## indium bismuth phosphide In4BiP3 (No. 215)
BLYP results
E_f: -0.2 eV per atom